Calculated properties

compound & symmetry & case & lab value & functional & result \\
\hline
LaMg$_{3}$N$_{3}$ & Pnma & no spin & - & r2SCAN & density 4.17 g/cm³; cohesive energy 4.31 eV/atom \\
CrO$_{6}$Pt$_{2}$Ti & Pm & - & - & r2SCAN+U & density 8.99 g/cm³; energy above competing phases 110 meV/atom; states at Fermi level 0.03 per eV per atom \\
Ge$_{2}$O$_{6}$Si & P4$_{2}$/mnm & - & - & r2SCAN & density 5.66 g/cm³; energy above competing phases 62 meV/atom; cohesive energy 5.43 eV/atom \\
Al$_{2}$HfSe$_{5}$ & C2/m & - & - & r2SCAN+rVV10 & density 5.04 g/cm³; energy above competing phases 30 meV/atom; cohesive energy 4.63 eV/atom \\
S$_{3}$Y$_{2}$ & P$\bar{4}$m2 & - & S3Y2 (P21/m): cohesive energy = 5.91 eV per atom (heats of formation); S3Y2 (monoclinic, P21/m): density = 3.87 g/cm³ (theoretical density) & r2SCAN+rVV10 & density 4.10 g/cm³; cohesive energy 5.97 eV/atom \\
Hf$_{2}$Mo$_{2}$N & P3 & - & - & r2SCAN & density 12.00 g/cm³; cohesive energy 6.50 eV/atom; states at Fermi level 0.447 per eV per atom \\
Fe$_{2}$PdSe$_{3}$ & Cmme & - & - & r2SCAN+rVV10 & density 6.08 g/cm³; energy above competing phases 56 meV/atom; cohesive energy 4.05 eV/atom; states at Fermi level 0.75 per eV per atom \\
FeCo2Pd3 & P-3m1 & - & - & r2SCAN & density 10.24 g/cm³; energy above competing phases 81 meV/atom; cohesive energy 4.43 eV/atom; states at Fermi level 0.54 per eV per atom \\
Ni$_{2}$ScSi$_{3}$ & I4/mmm & - & - & r2SCAN & density 4.87 g/cm³; energy above competing phases 12 meV/atom; cohesive energy 5.23 eV/atom; states at Fermi level 0.37 per eV per atom \\
Ni$_{20}$P$_{6}$Sc$_{3}$ & Fm$\bar{3}$m & - & - & r2SCAN & density 7.36 g/cm³; energy above competing phases 11 meV/atom; cohesive energy 4.94 eV/atom; states at Fermi level 0.41 per eV per atom \\
Ba2WPN5 & R3m & - & - & r2SCAN & density 5.92 g/cm³; energy above competing phases 162 meV/atom; cohesive energy 5.23 eV/atom \\
Ta6Co6Al & R-3m & - & - & r2SCAN & density 13.67 g/cm³; energy above competing phases 73 meV/atom; cohesive energy 6.35 eV/atom; states at Fermi level 0.76 per eV per atom \\